DFT results

Within r2SCAN+rVV10, the reaction Al-O + H2O → Al-OH + H-O of one molecule with one Al-O bond in Al2O3 in the amorphous state (in the pristine host without the molecule, for one 1.78 Å bond chosen as representative, with 5 O around the target Al and 3 Al around the leaving O, at 129° and 136° to the bond) (remark: a learned potential made the glass) is found to have a Bader charge of the attacked Al of 2.51 e and a Bader charge of the leaving O of -1.66 e. Within r2SCAN+rVV10//rev-vdW-DF2, the reaction HCl* + O* → OH* + Cl* on Ni/Si-terminated NiSi(111) precovered with 10.4 O per nm² (1.16 nm² cell) (remark: the same calculation in rev-vdW-DF2 missed its lab check on clean surfaces' barriers; the surface itself rearranges; the layer rearranges into a lower form than its reference; an adsorbed state may be short-lived; the layer has a lower arrangement that the search missed; the layer rearranges into a higher form than its reference, and a lower one may exist; the search may have missed a lower arrangement of the layer; may include a further rebuilding of the surface; the top lies below the separated reactants or products) is found to have a reverse activation barrier from the separately adsorbed products of 0.52 eV. Within DFT-r2SCAN, an O atom (bonded to 2 In and 2 Zn; 2.79 Å from the defect) at an O vacancy (charge 0; the missing O was bonded to 4 In; nearest metals In at 1.8 Å, In at 2.2 Å, In at 2.3 Å, In at 2.5 Å and In at 3.7 Å) in amorphous In-Ga-Zn oxide (In:Ga:Zn = 5:1:3) (remark: not checked against measurements; a learned potential made the glass; with the core hole its sign may differ) is found to have an initial-state O 1s binding-energy shift (relative to its element's mean in the defect-free film) of 0.51 eV and an initial-state O 1s binding-energy shift (relative to the same atom without the defect) of 0.18 eV. Within ωB97M-V with measured sublimation enthalpies, the reaction MoH2(EtCp)2(g) + 4 chd(g) → Mo(s) + 4 C6H6(g) + 7 C2H4(g) (chd: 1,3-cyclohexadiene) (remark: this method missed its lab check) is found to have a reaction enthalpy at 298 K of 0.92 eV. Within r2SCAN+rVV10, a free-standing (110) film of 6 cation layers cut from tetragonal (P42/nmc) HfO2 (indexed on a 3.6 × 3.6 × 5.2 Å cell, with 1 H2O taken up on each face per 26 Å² cell) (remark: not checked against measurements; it may have no barrier to the lower form; sensitive to the arrangement of H; only metastable) is found to have a mean bond length of O bound to 2 cations (at the face with the higher vacuum level) of 2.00 Å, a mean Bader charge of O bound to 2 cations (at the face with the higher vacuum level) of -1.25 e, a mean bond length of O bound to 3 cations (at the face with the higher vacuum level) of 2.16 Å, a mean Bader charge of O bound to 3 cations (at the face with the higher vacuum level) of -1.36 e, a mean bond length of OH bound to 2 cations (at the face with the higher vacuum level) of 2.17 Å and a mean Bader charge of OH bound to 2 cations (at the face with the higher vacuum level) of -0.68 e. Ag substituting for one W atom at a depth of 3.1 Å in W(100) was studied in RPBE on rescaled rev-vdW-DF2 geometries (remark: the same calculation in rev-vdW-DF2 missed its lab check on pure metals), where its substitution energy (Ag taken from solid Ag, W returned to solid W) equals 2.62 eV and its segregation energy (from the like site 4.6 Å deep, negative if this site is favored) equals -0.04 eV. the gas-phase abstraction SiH3I + H → SiH3 + HI was studied in ωB97X-D3(BJ), where its Si-I distance (reacting bond in the first reactant) equals 2.42 Å, its Si-I Mayer bond order (reacting bond in the first reactant) equals 1.14 and its Hirshfeld charge on the Si in the first reactant equals 0.28 e. AlH2(Me-amd) adsorbed on Al-terminated RuAl(100) (Me-amd: N,N'-dimethylacetamidinate) was studied in rev-vdW-DF2, where its C-C bond length within the adsorbate equals 1.50 Å and its longest Al-H bond length within the adsorbate equals 1.73 Å. the dissociative (e,2e) ionization of gas-phase Rh(SiH3)(CO)3 to CO⁺ and neutral Rh(SiH3)(CO)2 was studied in ωB97M-V//ωB97X-D3(BJ) (remark: not checked against measurements), where its thermochemical threshold energy at 0 K equals 15.47 eV. Within DFT-r2SCAN, a Zn atom (bonded to 5 O at 1.95 to 2.13 Å) in InGaZnO4 quenched into the amorphous state at 270 K ps⁻¹ (pristine structure from quench run 6) (remark: such values missed their lab check; a learned potential made the glass) is found to have a quadrupole coupling C_Q of ⁶⁷Zn of 27.0 MHz and a field-gradient asymmetry η of 0.35. the first transition state in the aqueous cleavage of the Si-Ge bond of SiH(SiH3)2-GeH3 (a cluster model of SiGe) by F⁻ (3 further explicit waters, etchant at 1 mol/L, associative path; at this point: Si-F forms) was studied in B3LYP-D4/C-PCM, where its Si-Ge distance (bond to the leaving group) equals 2.492 Å, its magnitude of the imaginary frequency equals 84 cm-1, its Si-F distance (forming bond) equals 2.093 Å and its angle between the forming bond and the bond to the leaving group equals 176 degrees. the gas-phase dissociative electron attachment e⁻ + TiCl2(NMe2)2 → TiCl(NMe2)2 + Cl⁻ was studied in ωB97M-V//ωB97X-D3(BJ) (remark: not checked against measurements), where its thermochemical threshold energy at 0 K equals 0.79 eV. Within r2SCAN+rVV10, one Cl2 molecule in SiO2 in the amorphous state (most stable site in a single supercell, center 3.43 Å from the nearest unperturbed host atom, shortest guest–host distance d(Cl–O) = 2.90 Å) (remark: not checked against measurements; a learned potential made the glass) is found to have a solution energy (from the free gas, negative if bound) of -0.63 eV and a zero-point correction to the solution energy of 0.02 eV. Within DFT-r2SCAN, an O atom (bonded to 2 Ga and 1 Zn; 2.73 Å from the defect) at interstitial H (charge +1; as a hydroxyl; nearest metals Zn at 2.4 Å, Ga at 2.4 Å, Ga at 2.5 Å, Ga at 2.5 Å and Zn at 2.6 Å) in a-In–Ga–Zn–O with cation ratio In:Ga:Zn = 1:3:6 (remark: not checked against measurements; a learned potential made the glass; includes a lasting rearrangement of the glass; without the cell's charged background, about 0.2 eV higher per unit of positive charge; with the core hole its sign may differ) is found to have an initial-state O 1s binding-energy shift (relative to its element's mean in the defect-free film) of 0.13 eV and an initial-state O 1s binding-energy shift (relative to the same atom without the defect) of -0.24 eV. Within DFT-r2SCAN, monolayer NbOBr2 (NbOI2 type) (at -2% strain along the halogen-bridged axis with the other axis held, uniform polarization reversal at fixed lattice) (remark: not checked against measurements) is found to have a switching barrier of 27.48 meV per 8-atom cell. Within B3LYP-D4/C-PCM, the first intermediate in the aqueous cleavage of the In-O bond of In(OH)2(H2O)-OZn(OH)(H2O)2 (a cluster model of an oxide of In, Ga, Zn or Sn, such as IGZO or ITO) by oxalic acid (3 further explicit waters, etchant at 1 mol/L, a path on which the metal first binds the new group; at this point: with the bond whole and a new group other than water on the metal) is found to have a In-O distance (bond to the leaving group) of 2.154 Å.